{"compound": "NaCdAs", "space_group": "P-62m", "method": "the relaxation of a second structure type (r²SCAN)", "theoretical change of the functional's gap to the half-Heusler form [eV]": 0.00, "change of volume to the half-Heusler form [%]": 5.5}
{"compound": "CoIr2O4", "space_group": "Fd-3m", "method": "r²SCAN+U", "theoretical least direct gap [eV]": 1.20}